Crystal, Symmetry, Theory, Remark, ΔH_mix relative to ZnTe (F-43m) and HgTe (F-43m) [meV/atom]
Zn3HgTe4, P-43m, PBEsol+D3(BJ), doubtful: it includes the strain energy of another functional's geometry, 9.429
ZnHgTe2, P-4m2, DFT-LDA, doubtful: it includes the strain energy of another functional's geometry, 12.45